DFT results

LiMg4CoF12 (P21212), (310) surface
functional: the study of adsorption in HSE06+D4 (starting from r²SCAN's structures)
adsorption energy E_ads of CO calculated using HSE06 with the D4 dispersion correction: -0.69 eV

perovskite SrHfS₃(100) surface (Pnma), slab: large
functional: the study of adsorption in HSE06+D4 (starting from r²SCAN+rVV10's structures)
adsorption energy E_ads of CO calculated using HSE06 with the D4 dispersion correction: -0.72 eV

Ag₂MoO₄(001) surface (Fddd)
functional: the study of adsorption in HSE06+D4 (starting from r²SCAN+rVV10's structures)
adsorption energy E_ads of CO calculated using HSE06 with the D4 dispersion correction: -0.40 eV

NaCuSe(112̄0) surface (P6₃/mmc)
functional: the study of adsorption in HSE06+D4 (starting from r²SCAN's structures)
adsorption energy E_ads of CO calculated using HSE06 with the D4 dispersion correction: -0.81 eV

EuF2 (Fm-3m), (111) surface
functional: the study of adsorption in HSE06+D4 (starting from r²SCAN's structures)
adsorption energy E_ads of CO calculated using HSE06 with the D4 dispersion correction: -0.23 eV

spinel ZnCr₂O₄(100) surface
functional: the study of adsorption in HSE06+D4 (starting from r²SCAN's structures)
adsorption energy E_ads of CO calculated using HSE06 with the D4 dispersion correction: -0.93 eV

RhSbS(100) surface (P2₁3), slab: large
functional: the study of adsorption in HSE06+D4 (starting from r²SCAN+rVV10's structures)
adsorption energy E_ads of CO calculated using HSE06 with the D4 dispersion correction: -1.88 eV

HgAl₂S₄(010) surface (Pc)
functional: the study of adsorption in HSE06+D4 (starting from r²SCAN+rVV10's structures)
adsorption energy E_ads of CO calculated using HSE06 with the D4 dispersion correction: -0.72 eV